{"formula": "MnPtO4", "sg": "C2/m, No. 12", "xc": "r2SCAN+D3(BJ)", "remark": "doubtful", "mh* (harmonic average over directions) [m_0]": 1.768}
{"formula": "K2TiWN4", "sg": "I-4, No. 82", "xc": "GGA-PBEsol", "mh* (harmonic average over directions) [m_0]": 0.869, "G_VRH [GPa]": 27.73, "polycrystalline Young's modulus (Hill) [GPa]": 71.87, "elastic constant C11 [GPa]": 117.3, "elastic constant C12 [GPa]": 24.83}
{"formula": "ordered BeS0.5Se0.5", "sg": "I-42d, No. 122", "case": "-2% isotropic strain within the (100) plane", "xc": "GLLB-SC", "mh* (harmonic average over directions) [m_0]": 0.454}
{"formula": "Ag2MgC2O6", "sg": "R-3, No. 148", "xc": "rSCAN", "remark": "doubtful", "mh* (harmonic average over directions) [m_0]": 4.102}
{"formula": "Cs2MoOCl5", "sg": "I4mm, No. 107", "xc": "r²SCAN", "mh* (harmonic average over directions) [m_0]": 2.869, "largest atomic spin magnetic moment [μB]": 0.874}
{"formula": "FrK2AgAu2Bi2", "sg": "C2/m, No. 12", "xc": "r²SCAN", "remark": "doubtful", "mh* (harmonic average over directions) [m_0]": 0.354}
{"formula": "Cu2CdSiTe4", "sg": "Ama2, No. 40", "xc": "GGA-PBEsol", "remark": "doubtful: the gap is so narrow that the bands may be inverted", "mh* (harmonic average over directions) [m_0]": 0.095}
{"formula": "ordered Al1.5Ga0.5Se3", "sg": "Cm, No. 8", "xc": "MGGAC", "mh* (harmonic average over directions) [m_0]": 0.673}
{"formula": "Sr3In2O6", "sg": "I4/mmm", "case": "-0.75% biaxial strain in the (001) plane", "xc": "r²SCAN", "mh* (harmonic average over directions) [m_0]": 0.876, "energy relative to the unstrained structure [meV/atom]": 1.550, "avg. in-plane stress (+ = tension) [GPa]": -1.910}
{"formula": "Pb2CdS3", "sg": "Immm, No. 71", "xc": "GGA-PBEsol", "mh* (harmonic average over directions) [m_0]": 0.230}
{"formula": "MgMnSe2", "sg": "P-4m2, No. 115", "case": "+2% isotropic strain within the (001) plane", "xc": "HSE12", "mh* (harmonic average over directions) [m_0]": 0.473, "largest atomic spin magnetic moment [μB]": 4.531}
{"formula": "Nb2Se5", "sg": "Pmmn, No. 59", "xc": "r2SCAN+D3(BJ)", "mh* (harmonic average over directions) [m_0]": 0.826}
{"formula": "HfSn4Se10", "sg": "P-3m1, No. 164", "case": "+0.5% isotropic strain within the (0001) plane", "xc": "rev-vdW-DF2", "mh* (harmonic average over directions) [m_0]": 0.547, "energy relative to the unstrained structure [meV/atom]": 0.441, "avg. in-plane stress (+ = tension) [GPa]": 0.566}
{"formula": "YSc4BN6", "sg": "P2/m, No. 10", "xc": "r²SCAN", "mh* (harmonic average over directions) [m_0]": 0.367}
{"formula": "NaSrHgBi", "sg": "F-43m, No. 216", "case": "-4.5% biaxial strain in (001), no Poisson relaxation", "xc": "r²SCAN", "remark": "doubtful", "mh* (harmonic average over directions) [m_0]": 0.243}
{"formula": "Xe", "sg": "P6_3/mmc, No. 194", "case": "at 6 GPa", "xc": "rev-vdW-DF2", "mh* (harmonic average over directions) [m_0]": 0.796}